According to r2SCAN meta-GGA, V7IrAg8F48 (P-1) has a modulus of rigidity (G) of 8 GPa and a tensile modulus of 20 GPa.
According to DD-r2SCANH with spin-orbit coupling, SiTeS (P21/c) has a theoretical band gap of 3.09 eV.
According to r2SCAN meta-GGA, BaAs3 (C2/m) has a ΔH_f of -0.78 eV atom⁻¹.
According to RPBE, the (001) face of Cu2Ti (Cmcm) has a nitrogen adsorption energy calculated with the RPBE functional of -1.00 eV.